At the transition-state theory with Eckart tunneling on r2SCAN-D4//ωB97X-D3(BJ) level, the gas-phase protolysis Nb((CH3)3CN)(N(CH3)2)3 + (CH3)2NNH2 → Nb(CH3N(CH3)NH)((CH3)3CN)(N(CH3)2)2 + HN(CH3)2 (remark: the same calculation in ωB97M-V missed its lab check on rates) shows a log₁₀ of the second-order rate constant (cm³ molecule⁻¹ s⁻¹) in the infinite-pressure limit at 100 °C of -18.5, a log₁₀ of the second-order rate constant (cm³ molecule⁻¹ s⁻¹) in the infinite-pressure limit at 200 °C of -18.1, a log₁₀ of the second-order rate constant (cm³ molecule⁻¹ s⁻¹) in the infinite-pressure limit at 300 °C of -17.8 and a log₁₀ of the second-order rate constant (cm³ molecule⁻¹ s⁻¹) in the infinite-pressure limit at 400 °C of -17.6. According to transition-state theory with Eckart tunneling on ωB97M-V//ωB97X-D3(BJ), the gas-phase protolysis Co(EtCp)2 + HCl → Co(EtCp)Cl + EtCpH (EtCpH: 1-ethylcyclopentadiene) (remark: this method missed its lab check on rates; part of the path wasn't followed, so the barrier may be higher; needs a change of spin, so may be far slower) has a log₁₀ k_∞(100 °C) on the quartet PES (k_∞ in cm³ molecule⁻¹ s⁻¹) of -20.3, a log₁₀ k_∞(200 °C) on the quartet PES (k_∞ in cm³ molecule⁻¹ s⁻¹) of -18.7, a log₁₀ k_∞(300 °C) on the quartet PES (k_∞ in cm³ molecule⁻¹ s⁻¹) of -17.6 and a log₁₀ k_∞(400 °C) on the quartet PES (k_∞ in cm³ molecule⁻¹ s⁻¹) of -16.8. According to transition-state theory with Eckart tunneling on PBE0-D3(BJ)//ωB97X-D3(BJ), the protonolysis reaction Pt(CH3O)(CH3)(CO)2(g) + CH3OH(g) → Pt(CH3O)2(CO)2(g) + CH4(g) (remark: the same calculation in ωB97M-V missed its lab check on rates) has a log₁₀ of the second-order rate constant (cm³ molecule⁻¹ s⁻¹) in the infinite-pressure limit at 100 °C of -39.2, a log₁₀ of the second-order rate constant (cm³ molecule⁻¹ s⁻¹) in the infinite-pressure limit at 200 °C of -34.2, a log₁₀ of the second-order rate constant (cm³ molecule⁻¹ s⁻¹) in the infinite-pressure limit at 300 °C of -30.7 and a log₁₀ of the second-order rate constant (cm³ molecule⁻¹ s⁻¹) in the infinite-pressure limit at 400 °C of -28.3. At the transition-state theory with Eckart tunneling on ωB97M-V//ωB97X-D3(BJ) level, the gas-phase oxidative addition Rh(Me-amd)(CO)2 + N2H4 → Rh(Me-amd)(NH2)2(CO)2 (Me-amd: N,N'-dimethylacetamidinate) (remark: this method missed its lab check on rates; spin-contaminated; may be far slower at low pressure) shows a log₁₀ of the second-order rate constant (cm³ molecule⁻¹ s⁻¹) in the infinite-pressure limit at 100 °C of -45.2, a log₁₀ of the second-order rate constant (cm³ molecule⁻¹ s⁻¹) in the infinite-pressure limit at 200 °C of -38.9, a log₁₀ of the second-order rate constant (cm³ molecule⁻¹ s⁻¹) in the infinite-pressure limit at 300 °C of -34.6 and a log₁₀ of the second-order rate constant (cm³ molecule⁻¹ s⁻¹) in the infinite-pressure limit at 400 °C of -31.6. At the transition-state theory with Eckart tunneling on PBE0-D3(BJ)//ωB97X-D3(BJ) level, the protonolysis reaction B(CH3)3(g) + CH3SH(g) → B(CH3)2(SCH3)(g) + CH4(g) (remark: the same calculation in ωB97M-V missed its lab check on rates) shows a log₁₀ of the second-order rate constant (cm³ molecule⁻¹ s⁻¹) in the infinite-pressure limit at 100 °C of -24.5, a log₁₀ of the second-order rate constant (cm³ molecule⁻¹ s⁻¹) in the infinite-pressure limit at 200 °C of -22.5, a log₁₀ of the second-order rate constant (cm³ molecule⁻¹ s⁻¹) in the infinite-pressure limit at 300 °C of -21.0 and a log₁₀ of the second-order rate constant (cm³ molecule⁻¹ s⁻¹) in the infinite-pressure limit at 400 °C of -20.0. At the transition-state theory with Eckart tunneling on ωB97M-V//ωB97X-D3(BJ) level, the gas-phase ligand exchange TaH3Cp2 + Zn(C2H5)2 → TaH2(C2H5)Cp2 + ZnH(C2H5) (remark: not checked against measurements; part of the path wasn't followed, so the barrier may be higher) shows a log₁₀ of the second-order rate constant (cm³ molecule⁻¹ s⁻¹) in the infinite-pressure limit at 100 °C of -29.0, a log₁₀ of the second-order rate constant (cm³ molecule⁻¹ s⁻¹) in the infinite-pressure limit at 200 °C of -26.3, a log₁₀ of the second-order rate constant (cm³ molecule⁻¹ s⁻¹) in the infinite-pressure limit at 300 °C of -24.5 and a log₁₀ of the second-order rate constant (cm³ molecule⁻¹ s⁻¹) in the infinite-pressure limit at 400 °C of -23.3. According to transition-state theory with Eckart tunneling on r2SCAN-D4//ωB97X-D3(BJ), the gas-phase oxidative addition MoI4 + H2 → MoH2I4 (remark: the same calculation in ωB97M-V missed its lab check on rates; in ωB97M-V at 300 °C it's limited by the product's own Gibbs energy, so only an upper bound; needs a change of spin, so may be far slower; may be far slower at low pressure; a path in another spin may be far faster; the path was sought to a higher form of the product, so it may be slower) has a log₁₀ k_∞ at 100 °C (singlet PES, k_∞ in cm³ molec⁻¹ s⁻¹) of -26.6, a log₁₀ k_∞ at 200 °C (singlet PES, k_∞ in cm³ molec⁻¹ s⁻¹) of -23.4, a log₁₀ k_∞ at 300 °C (singlet PES, k_∞ in cm³ molec⁻¹ s⁻¹) of -21.4 and a log₁₀ k_∞ at 400 °C (singlet PES, k_∞ in cm³ molec⁻¹ s⁻¹) of -19.9. At the transition-state theory with Eckart tunneling on CCSD(T)//ωB97X-D3(BJ) (ωB97X-V for some structures) level, RuHF4 + BH3 → RuH2F3 + BH2F (gas-phase ligand exchange) (remark: not checked against measurements; in ωB97M-V at 300 °C it's limited by collisions, so only an upper bound; a lower saddle may exist; needs a change of spin, so may be far slower; overstated, as the saddle lies below the reactants; a path in another spin may be far faster; its basis overbinds saddles with such heavy atoms, so the barrier is probably too low) shows a log₁₀ k_∞(100 °C) on the quartet PES (k_∞ in cm³ molecule⁻¹ s⁻¹) of -9.2, a log₁₀ k_∞(200 °C) on the quartet PES (k_∞ in cm³ molecule⁻¹ s⁻¹) of -9.3, a log₁₀ k_∞(300 °C) on the quartet PES (k_∞ in cm³ molecule⁻¹ s⁻¹) of -9.5 and a log₁₀ k_∞(400 °C) on the quartet PES (k_∞ in cm³ molecule⁻¹ s⁻¹) of -9.8. At the transition-state theory with Eckart tunneling on PBE0-D3(BJ)//ωB97X-D3(BJ) level, the oxidative addition reaction Mo(C6H6)(CO)2 + CH3CH2I → Mo(C2H5)(C6H6)I(CO)2 in the gas phase (remark: the same calculation in ωB97M-V missed its lab check on rates; may be far slower at low pressure; backside and radical paths weren't searched) shows a log₁₀ of the second-order rate constant (cm³ molecule⁻¹ s⁻¹) in the infinite-pressure limit at 100 °C of -17.3, a log₁₀ of the second-order rate constant (cm³ molecule⁻¹ s⁻¹) in the infinite-pressure limit at 200 °C of -16.9, a log₁₀ of the second-order rate constant (cm³ molecule⁻¹ s⁻¹) in the infinite-pressure limit at 300 °C of -16.6 and a log₁₀ of the second-order rate constant (cm³ molecule⁻¹ s⁻¹) in the infinite-pressure limit at 400 °C of -16.4. At the transition-state theory with Eckart tunneling on PW6B95-D3(BJ)//ωB97X-D3(BJ) level, ZrH2F2 + SiH4 → ZrH3F + SiH3F (gas-phase ligand exchange) (remark: not checked against measurements) shows a log₁₀ of the second-order rate constant (cm³ molecule⁻¹ s⁻¹) in the infinite-pressure limit at 100 °C of -26.5, a log₁₀ of the second-order rate constant (cm³ molecule⁻¹ s⁻¹) in the infinite-pressure limit at 200 °C of -23.7, a log₁₀ of the second-order rate constant (cm³ molecule⁻¹ s⁻¹) in the infinite-pressure limit at 300 °C of -21.8 and a log₁₀ of the second-order rate constant (cm³ molecule⁻¹ s⁻¹) in the infinite-pressure limit at 400 °C of -20.5. At the transition-state theory with Eckart tunneling on PW6B95-D3(BJ)//ωB97X-D3(BJ) (ωB97X-V for some structures) level, the gas-phase ligand exchange Ru(acac)2(CO)2 + SiH2I2 → Ru(acac)I(CO)2 + SiH2IOC(CH3)(CHC(CH3)(O)) (acac: acetylacetonate) (remark: not checked against measurements) shows a log₁₀ of the second-order rate constant (cm³ molecule⁻¹ s⁻¹) in the infinite-pressure limit at 100 °C of -23.6, a log₁₀ of the second-order rate constant (cm³ molecule⁻¹ s⁻¹) in the infinite-pressure limit at 200 °C of -22.0, a log₁₀ of the second-order rate constant (cm³ molecule⁻¹ s⁻¹) in the infinite-pressure limit at 300 °C of -21.0 and a log₁₀ of the second-order rate constant (cm³ molecule⁻¹ s⁻¹) in the infinite-pressure limit at 400 °C of -20.3. At the transition-state theory with Eckart tunneling on CCSD(T)//ωB97X-D3(BJ) level, the gas-phase abstraction RuCl4 + CH3 → RuCl3 + CH3Cl (remark: not checked against measurements; a ground state's spin is unsure; needs a change of spin, so may be far slower; another path, which needs no crossing of spins, may set the rate; overstated, as the saddle lies below the reactants; its basis overbinds saddles with such heavy atoms, so the barrier is probably too low) shows a log₁₀ k_∞(100 °C) on the quartet PES (k_∞ in cm³ molecule⁻¹ s⁻¹) of -9.2, a log₁₀ k_∞(200 °C) on the quartet PES (k_∞ in cm³ molecule⁻¹ s⁻¹) of -9.2, a log₁₀ k_∞(300 °C) on the quartet PES (k_∞ in cm³ molecule⁻¹ s⁻¹) of -9.2 and a log₁₀ k_∞(400 °C) on the quartet PES (k_∞ in cm³ molecule⁻¹ s⁻¹) of -9.3.